{"formula": "cubic Zr6Al2N", "sg": "Fm-3m", "case": "(311) facet", "xc": "r²SCAN", "surface formation energy [J m⁻²]": 1.84}
{"formula": "beta-FeP4", "sg": "C2/c", "xc": "Boltzmann equation in r2SCAN", "proportion of κ_L due to wave-like phonon tunnelling at 300 K (Boltzmann equation, r2SCAN) [%]": 0.63, "κ_L anisotropy (max/min) at 300 K from the r²SCAN phonon BTE": 1.36, "r2SCAN BTE phonon thermal conductivity κ_ph in the direction of poorest heat conduction at 300 K [W/m-K]": 42.60, "mean relative phonon linewidth at 300 K (BTE, r2SCAN) [%]": 0.17, "directionally averaged lattice thermal conductivity κ_L at 300 K from the r2SCAN phonon BTE [W/m-K]": 49.42}
{"formula": "NdZrCrB6", "sg": "Pbam", "xc": "r²SCAN", "remark": "4f moments left out", "magnetic moment [μB/atom]": 0.00}
{"formula": "r-BN", "sg": "R3m", "xc": "an optimally tuned hybrid (PBE-based)", "calculated direct–fundamental bandgap difference (optimally tuned hybrid functional) [eV]": 0.60, "tuned short-range Hartree–Fock exchange fraction [%]": 31.0, "position variance ⟨r²⟩ − ⟨r⟩² of the tuning Wannier function [Å²]": 1.37}
{"formula": "rhombohedral BiScGe2Te6", "sg": "R3", "case": "temperature: 600, bands: hse06, carriers: electrons, doping: 19", "xc": "AMSET without the carriers' screening of phonons (r2SCAN's bands fitted to HSE06's, with spin-orbit coupling)", "n-type carrier mobility at 600 K computed with AMSET [cm2/V·s]": 13, "second-best-axis μ_n at 600 K computed with AMSET [cm2/V·s]": 19, "Fröhlich scattering fraction for electrons in the impurity-free crystal at 600 K [%]": 92, "inverse electron lifetime due to polar phonons in the impurity-free crystal at 600 K [per ps]": 128.3, "electron mobility at n = 10¹⁹ cm⁻³ and 600 K (AMSET) [cm2/V·s]": 11, "electrical conductivity at an electron concentration of 10¹⁹ cm⁻³ and 600 K (AMSET) [S/cm]": 18}
{"formula": "tetragonal TiMoRe2", "sg": "P4/mmm", "xc": "r²SCAN", "heat of formation [eV/atom]": -0.33}
{"formula": "cubic Bi3Rh3O11", "sg": "Pn-3", "case": "(110) facet", "xc": "GGA-PBEsol", "surface formation energy [J m⁻²]": 1.15}
{"formula": "trigonal Cu8H", "sg": "P-3m1", "xc": "r²SCAN", "second-highest principal plasma energy divided by the highest": 1, "flat-surface solar absorptance [%]": 26, "light transmittance τ_v of a layer of thickness 10 nm under daylight illumination [%]": 31, "plasmonic figure of merit −ε′/ε″ at 633 nm": 0.65, "reflectivity at 633 nm [%]": 65, "difference in reflectivity between polarization directions at a wavelength of 633 nm [points]": 10}
{"formula": "cubic KNa2P", "sg": "Fm-3m", "case": "temperature: 300", "xc": "Boltzmann equation in PET-MAD, on a structure that the potential relaxed and DFT didn't", "ratio of coherences' conductivity κ_C to total lattice thermal conductivity at 300 K (Boltzmann equation, machine-learned force field) [%]": 15.90, "τ_4ph⁻¹/τ_tot⁻¹ for heat-carrying phonons at T = 300 K (machine-learned potential, Boltzmann equation) [%]": 17.6, "phonon mean free path at which the normalized cumulative κ_L reaches 0.5 (BTE with an MLFF, T = 300 K) [nm]": 5.7, "aa component of the lattice thermal conductivity tensor at 300 K (phonon Boltzmann equation, ML interatomic potential) [W/m-K]": 1.20, "κ_L along b at 300 K (BTE, MLIP) [W/m-K]": 1.20, "κ_L along c at 300 K (MLIP-BTE) [W/m-K]": 1.20}
{"formula": "orthorhombic Y3TaO7", "sg": "C222_1", "xc": "r2SCAN, quasi-harmonic to first order", "mean linear thermal expansion coefficient at 300 K from r2SCAN [×10⁻⁶ K⁻¹]": 4.1, "r2SCAN average linear TEC in the range 300–1000 K [×10⁻⁶ K⁻¹]": 5.1, "r2SCAN Grüneisen parameter γ at 300 K": 0.71, "isochoric temperature derivative of pressure at 300 K from r2SCAN [MPa/K]": 1.73}
{"formula": "cubic Co4Be17Al3", "sg": "P-43m", "xc": "r²SCAN", "bulk modulus K [GPa]": 159}
{"formula": "Pt2Ga3", "sg": "P-3m1", "xc": "r²SCAN", "heat of formation [eV/atom]": -0.64}
{"formula": "hexagonal BaCuAg", "sg": "P-6m2", "xc": "r²SCAN", "atomic volume [Å^3/atom]": 27.3}
{"formula": "orthorhombic W23Si44Bi8As2", "sg": "Pmmm", "xc": "r²SCAN", "atomic volume [Å^3/atom]": 15.7}
{"formula": "tetragonal Cd2ZnAs2", "sg": "I4_1/acd", "xc": "r2SCAN+rVV10", "magnetic moment [μB/atom]": 0.00}
{"formula": "tetragonal TiTa5Re4", "sg": "P4/mmm", "case": "spin-orbit: if heavy", "xc": "the bands' velocities (r2SCAN, with PBEsol's spin-orbit correction)", "ω_p (r2SCAN + SOC correction, if any) [eV]": 4.64}
{"formula": "bixbyite In2O3", "sg": "Ia-3", "xc": "r2SCANh", "heat of formation [eV/atom]": -1.85, "measured": "formation enthalpy -923 kJ/mol"}
{"formula": "rhombohedral CoAlO3", "sg": "R3c", "xc": "HSE", "calculated bandgap energy [eV]": 3.89}
{"formula": "KCu2ScB2S6", "sg": "P-3", "case": "gap: HSE06, wavelength: 589, thickness: 500", "xc": "r²SCAN", "calculated Kane energy E_P of the lowest direct interband transition [eV]": 0.00}
{"formula": "hexagonal UNi3", "sg": "P6_3/mmc", "case": "(10-12) facet", "xc": "r²SCAN", "surface formation energy [J m⁻²]": 1.78}
{"formula": "trigonal LiSc2O3", "sg": "P-3m1", "xc": "r²SCAN", "mass per unit volume [g/cm^3]": 3.85, "energy relative to competing phases [meV/atom]": 71, "cohesive energy (E_coh) [eV/atom]": 6.19, "density of states at the Fermi energy [per eV per atom]": 0.21}
{"formula": "trigonal YCuTe2", "sg": "P3m1", "xc": "r²SCAN", "atomic volume [Å^3/atom]": 28.2}
{"formula": "Ni2FeF6", "sg": "P21/c", "xc": "r2SCAN+U", "atomic volume [Å^3/atom]": 11.5}
{"formula": "cubic Cu3MoO6", "sg": "Pa-3", "case": "temperature: 300", "xc": "Boltzmann equation in r2SCAN+U", "remark": "without scattering by spins", "average lattice thermal conductivity at 300 K from the Boltzmann transport equation with r2SCAN+U [W/m-K]": 1.55, "r2SCAN+U BTE phonon thermal conductivity κ_ph in the direction of poorest heat conduction at 300 K [W/m-K]": 1.55, "lattice thermal conductivity anisotropy κ_max/κ_min at 300 K (r2SCAN+U, BTE)": 1.00}